DFT results

Compound  Space group  Case  Theory  Result
Zr4NiCu  I422  (100) surface, 6.5 Å film  HSE  computed band gap 0.0 eV
HfPtPd2  P4/mmm  -  DFT-LDA  formation energy -1.0 eV per atom